Simulation summary

PBEsol predicts that Mg3FeO4 [Pm-3m] has a ΔH$_f$ of -2.31 eV per atom.

HSE06 predicts that TiAuAl$_2$ [P4/mmm] has a ΔH$_f$ of -0.53 eV per atom.

N12 gives YInO$_3$ [P6$_3$cm] (remark: doubtful: it includes the strain energy of another functional's geometry) a ΔH$_f$ of -2.57 eV per atom.

r2SCAN+D3(BJ)-ATM predicts that an ultrathin sheet of PdNb$_2$S$_4$Se$_2$ [C2/m] (number of layers: 1) has a ΔH$_f$ of -0.90 eV per atom.

PET-OMat-S (machine-learned potential) predicts that Pu$_2$Zn$_3$Ga [R$\bar{3}$m] has a ΔH$_f$ of -0.31 eV per atom.

PBEsol gives CoSn [P63/mmc] a ΔH$_f$ of -0.05 eV per atom. In the lab, CoSn (P6/mmm) shows a formation enthalpy of -7 kcal/mol (298 K).

r2SCAN predicts that Sc$_4$SbTe$_4$ [C2/m] has a ΔH$_f$ of -1.39 eV per atom.

PBEsol predicts that ordered In$_{4.5}$Ga$_{0.5}$Sn [Pmmm] has a ΔH$_f$ of 0.00 eV per atom.

LDA predicts that Ba$_2$MoO$_4$ [I4/mmm] (remark: doubtful: it includes the strain energy of another functional's geometry) has a ΔH$_f$ of -2.89 eV per atom.

r2SCAN+rVV10 predicts that KNa$_2$P [Pmmn] has a ΔH$_f$ of -0.41 eV per atom.

r2SCAN gives Cu$_7$PtAu [Imm2] a ΔH$_f$ of -0.06 eV per atom.

MACE-MPA-0 (machine-learned potential) predicts that Cr$_4$FeAl$_6$ [Immm] (remark: not the ground state) has a ΔH$_f$ of -0.07 eV per atom.

PBEsol gives PbGeSi3 [Imm2] a ΔH$_f$ of 0.22 eV per atom.

HSE06 predicts that TaNbAs$_2$Se$_2$ [C2/c] has a ΔH$_f$ of -0.69 eV per atom.

HSE06 predicts that MgTe$_2$ [Pnnm] has a ΔH$_f$ of -0.68 eV per atom.

MACE-MPA-0 (machine-learned potential) predicts that LaScAs$_2$Te$_2$ [Pmn2$_1$] has a ΔH$_f$ of -1.12 eV per atom.

HSE06 gives Zn$_3$SnSi$_2$O$_9$ [C2] a ΔH$_f$ of -2.02 eV per atom.

r2SCAN gives RuRh$_2$Ga$_3$ [P4/mmm] a ΔH$_f$ of -0.63 eV per atom.

LDA predicts that W$_2$AlInO$_8$ [Cm] (remark: doubtful: it includes the strain energy of another functional's geometry) has a ΔH$_f$ of -2.53 eV per atom.

optPBE-vdW gives ordered Hf$_{0.5}$Ti$_{0.5}$Se$_2$ [C2/m] a ΔH$_f$ of -1.25 eV per atom.

PET-OMat-S (machine-learned potential) predicts that Cs$_2$PbCl$_2$Br$_2$ [I4/mmm] has a ΔH$_f$ of -1.72 eV per atom.

r2SCAN+rVV10 predicts that Mg$_5$Rh$_4$Pd [P4/mmm] (remark: doubtful: it includes the strain energy of another functional's geometry) has a ΔH$_f$ of -0.52 eV per atom.

PET-OMAD-S (machine-learned potential) gives Y$_2$Pt$_3$Al [P6$_3$/mmc] a ΔH$_f$ of -1.18 eV per atom.

PET-OMAD-S (machine-learned potential) predicts that Y$_6$Cu$_6$Te$_2$Se [P$\bar{6}$2m] has a ΔH$_f$ of -0.75 eV per atom.

r2SCAN predicts that YbNiGa [Pnma] (remark: doubtful) has a ΔH$_f$ of -0.56 eV per atom.

PBEsol predicts that Sr$_2$CuS$_2$O [Immm] has a ΔH$_f$ of -1.65 eV per atom.

PET-OMAD-S (machine-learned potential) gives Ti$_3$Mo [Imma] a ΔH$_f$ of 0.01 eV per atom.

PBEsol gives Mn$_2$Ni$_4$Au$_2$N [I4/mmm] (remark: not the ground state) a ΔH$_f$ of -0.08 eV per atom.

AM05 gives ordered GaAs$_{0.4}$Sb$_{0.6}$ [Cm] (remark: doubtful: it includes the strain energy of another functional's geometry) a ΔH$_f$ of -0.21 eV per atom.

r2SCAN predicts that Li$_2$CdSiTeSe$_3$ [Cm] has a ΔH$_f$ of -0.87 eV per atom.

MACE-MPA-0 (machine-learned potential) predicts that Ba$_8$Zn$_3$HgO$_{12}$ [P1] has a ΔH$_f$ of -2.21 eV per atom.

r2SCAN gives Y$_2$Pt$_2$Sn [P4/mbm] a ΔH$_f$ of -1.23 eV per atom.